First-principles data

Q: What does DFT (r2SCAN) give for H guest atoms at the symmetric (112̄2)[11̄00] tilt boundary of hcp Ru (interstitial, 1.06 solute atoms per nm²)?
A: The minimum H-Ru internuclear distance is 1.89 Å, the Bader charge on the hydrogen solute is -0.19 e and the increase in normal expansion over the pure, solute-free grain boundary is 0.01 Å.